Computed values

## AuNb4Te8 (space group No. 166)
r2SCAN+rVV10 results
net spin moment: 0.1 μB per atom

## V3W3Al2 (space group No. 25)
r2SCAN results
occupation n_3d per V atom: 3.9
V 3d-band center vs. EF (occupied states): -1.39 eV
occupation n_5d per W atom: 5.1
W 5d-band center vs. EF (occupied states): -2.33 eV
occupation n_3p per Al atom: 2.5
Al 3p-band center vs. EF (occupied states): -2.92 eV

## CaMoB3 (space group No. 11)
r2SCAN results
44 component of the elastic stiffness tensor in Voigt notation: 141 GPa
55 component of the elastic stiffness tensor in Voigt notation: 108 GPa
66 component of the elastic stiffness tensor in Voigt notation: 155 GPa
15 component of the elastic stiffness tensor in Voigt notation: -14.1 GPa
25 component of the elastic stiffness tensor in Voigt notation: 16.9 GPa
35 component of the elastic stiffness tensor in Voigt notation: 43.3 GPa

## columbite MnNb2O6
r2SCAN+U results
44 component of the elastic stiffness tensor in Voigt notation: 71.0 GPa
55 component of the elastic stiffness tensor in Voigt notation: 82.2 GPa
66 component of the elastic stiffness tensor in Voigt notation: 58.3 GPa

## CrVO4 (space group No. 74)
r2SCAN+U results
first-neighbor distance r(V–O): 1.69 Å
first-neighbor distance r(Cr–O): 1.97 Å

## Heusler ErAg2In
r2SCAN results
interband part of Im ε(ω) at a photon energy of 0.5 eV: 17
interband part of Im ε(ω) at a photon energy of 0.75 eV: 12
interband part of Im ε(ω) at a photon energy of 1 eV: 21
interband part of Im ε(ω) at a photon energy of 1.25 eV: 24
interband part of Im ε(ω) at a photon energy of 1.5 eV: 21
interband part of Im ε(ω) at a photon energy of 2 eV: 23

## Mg3AgGa2 (space group No. 123)
r2SCAN results
ρλ product along the least favorable axis: 11.2 ×10⁻¹⁶ Ω m²

## La6Sn3O2 (space group I4/mmm)
r2SCAN results
interband part of Im ε(ω) at a photon energy of 3 eV: 11
interband part of Im ε(ω) at a photon energy of 5 eV: 6.7